Computed values

We ran r2SCAN meta-GGA on In₄NiCe (space group Cmcm) and found that its net magnetic moment μ is 0.00 Bohr magnetons per atom.

When Pd₁₃Fe₃ (space group Amm2) is calculated with r2SCAN meta-GGA, the net magnetic moment μ is 0.90 Bohr magnetons per atom.

When Sr6ScGa(BO3)6 (space group R-3) is calculated with r2SCAN meta-GGA, the Sc quadrupolar coupling magnitude is 7.95 MHz, the position of the highest-frequency peak in the scandium NQR spectrum is 1.70 MHz, the zz component of the Ga electric-field-gradient tensor in its principal axis system is 0.28 ×10²¹ V/m², the EFG asymmetry (Ga) is 0.00, the Ga quadrupolar coupling magnitude is 1.16 MHz and the position of the highest-frequency peak in the gallium NQR spectrum is 0.578 MHz.

When PdNaRb₂F₆ (space group I4/mmm) is calculated with HSE06 hybrid DFT, the computed smallest direct gap is 2.75 eV.